DFT results

Crystal	Symmetry	Method	Energy of mixing from Ba2Lu2O5 and Ba2In2O5 in the C2/m structure [meV/atom]
InLuBa2O5	Cm, No. 8	PBEsol	0.574